Calculated properties

[r2SCAN+rVV10] TlDyTe2 in R-3m: root-mean-square displacement of Tl along one axis at 298 K = 0.150 Å, root-mean-square displacement of Dy along one axis at 298 K = 0.100 Å, root-mean-square displacement of Te along one axis at 298 K = 0.101 Å
[r2SCAN] LiMgAl3H12 in P21/c: optical permittivity ε_opt = 2.80, lattice contribution to the static dielectric constant = 3.07, refractive index n = 1.67, refractive index anisotropy (Δn) = 0.006, sub-gap reflectivity R = 0.064, high-frequency polarizability α_∞ = 18.7 Å³ per formula unit